Within rev-vdW-DF2, an adlayer of dmpd on Ru(0001) (1.02 nm² cell, dmpd: 2,4-dimethylpentadienyl) is found to have a φ (coverage 3.9 nm⁻²) of 3.53 eV and a layer-averaged Bader charge of the adsorbates at a surface density of 3.9 nm⁻² of -0.52 e.

SiCl on Mo(110) (in-plane cell area 1.12 nm²) was studied in rev-vdW-DF2 (remark: the surface itself rearranges; at best metastable in rev-vdW-DF2; a forced packing, past saturation), where its φ (coverage 14.3 nm⁻²) equals 5.35 eV and its layer-averaged Bader charge of the adsorbates at a surface density of 14.3 nm⁻² equals -0.10 e.

Within r²SCAN+rVV10, bare Cu(111) following fluorine adsorption, 27.3 × 10¹⁴ cm⁻² F added (surface area of 0.66 nm² per cell) (remark: a rebuilt layer, which a real surface needn't reach; this method missed its lab check on level shifts) is found to have a work function Φ of 5.67 eV and a Δφ vs. the unmodified surface of 0.73 eV.